[r2SCAN meta-GGA] Na10SrSi12 (space group I-43m): average volume per atom = 23 Å³ per atom
[r2SCAN meta-GGA] Pt9ZnSn2 (space group P4/mmm): occupation n_5p per Sn atom = 2.5, occupied Sn 5p band centre relative to EF = -5.21 eV
[r2SCAN meta-GGA] Na5Al(PO4)2F2 (space group P-3): K/G = 1.66, longitudinal speed of sound = 6.76 km s⁻¹, shear-wave speed cs = 3.91 km s⁻¹, average sound velocity = 4.34 km s⁻¹, Debye temp. = 572 K, κph,min = 1.6 W m⁻¹ K⁻¹
[r2SCAN meta-GGA] ScMg2Sb (space group P4/mmm): Re(ε) at 633 nm = 5.6, imaginary permittivity ε″ at 633 nm = 13